DFT results

According to r²SCAN, diffusion of the Al vacancy along the Σ5 (210)[001] symmetric tilt grain boundary in CsCl-type NiAl (remark: not checked against measurements) has a point-defect segregation energy from bulk NiAl (negative if exothermic) of -0.36 eV.